When a neutral vacancy on the molybdenum sublattice in orthorhombic dimolybdenum carbide in Pbcn, orthorhombic (μ_Mo taken from the elemental phase) is calculated with DFT-r2SCAN (remark: not checked against measurements), the defect formation enthalpy ΔHf is 2.50 eV.